Calculated properties

(11-21)-oriented Ca$_{3}$Au$_{2}$In$_{3}$ surface (space group No. 189) by r2SCAN meta-GGA → r2SCAN-calculated energy of nondissociative adsorption of CH$_{4}$ -0.17 eV